When CO2-III (Cmce) is calculated with LDA (remark: doubtful: it includes the strain energy of another functional's geometry), the E − E(P42/mnm) is 1.57 meV atom⁻¹.